{"formula": "β-gallium sesquioxide", "sg": "C2/m", "case": "Re_Ga defect, charge +3, spin 1/2, on the Ga site with 6 O at a mean 2.00 Å, about Cs symmetry, nucleus: Ga with 4 O at 1.80 to 1.99 Å, 3.44 Å from the atom with the most spin", "xc": "HSE06 hybrid DFT", "remark": "the isotropic part lacks core polarization", "isotropic ⁶⁹Ga hyperfine coupling a [MHz]": 6.69, "axial ⁶⁹Ga hyperfine coupling b (A∥ = a + 2b) [MHz]": 0.37}
{"formula": "gallium mononitride (GaN)", "case": "nearest-neighbor In_Ga–Mn_Ga pair, charge -1, spin 5/2, about Cs symmetry, nucleus: Ga with 4 N at 1.90 to 1.96 Å, 3.18 Å from the atom with the most spin, mean of 2 alike", "xc": "PBEsol on HSE06 geometries", "remark": "the isotropic part lacks core polarization", "isotropic ⁶⁹Ga hyperfine coupling a [MHz]": 11.8, "axial ⁶⁹Ga hyperfine coupling b (A∥ = a + 2b) [MHz]": 0.55}
{"formula": "gallium monophosphide (GaP)", "case": "nearest-neighbor Cd_Ga–H_i pair, charge -1, spin 1/2, about C3v symmetry, nucleus: Ga with 4 P at 2.36 to 2.37 Å, 2.97 Å from the atom with the most spin, mean of 3 alike", "xc": "HSE06 hybrid DFT", "remark": "this charge is never the stable one; the isotropic part lacks core polarization", "isotropic ⁶⁹Ga hyperfine coupling a [MHz]": 33.5, "axial ⁶⁹Ga hyperfine coupling b (A∥ = a + 2b) [MHz]": 0.26}
{"formula": "gallium monoarsenide (GaAs)", "case": "nearest-neighbor As_Ga–Te_As pair, charge 0, spin 1/2, about C3v symmetry, nucleus: Ga with 4 As at 2.45 to 2.46 Å, 8.11 Å from the atom with the most spin, mean of 6 alike", "xc": "DD-PBE0 on HSE06 geometries", "remark": "the isotropic part lacks core polarization", "isotropic ⁶⁹Ga hyperfine coupling a [MHz]": 63.8, "axial ⁶⁹Ga hyperfine coupling b (A∥ = a + 2b) [MHz]": 1.02}